According to HISS, near-interfacial V_O defect with one N atom added, a-Al2O3 on a-InGaZnO4 (distance from interface 2 into the amorphous Al2O3: 0.4 Å) (remark: one site in one model; includes a wider rearrangement of the stack; not checked against measurements) has a dissociation energy for release of a free N atom, defect charge q = +1 in both initial and final states of 4.06 eV.
According to DFT-r2SCAN, an O vacancy with added N near the interface of amorphous SiO2 on amorphous InGaZnO4 (model 2) (5.7 Å into the amorphous SiO2 from interface 1) (remark: one site in one model; not checked against measurements) has a dissociation energy for release of a free N atom, defect charge q = +1 in both initial and final states of 3.83 eV, a dissociation energy for release of a free N atom, defect charge q = 0 in both initial and final states of 4.70 eV, an energy gain on capture of a free N atom (positive if bound), Fermi level at the a-InGaZnO4 valence band maximum of 3.14 eV, a binding energy of N relative to a free N atom (positive if bound), Fermi level at midgap of amorphous InGaZnO4 of 4.65 eV and an E_bind of N (isolated-atom reference, positive = stable against loss of the atom), EF at the amorphous InGaZnO4 CBM of 4.70 eV.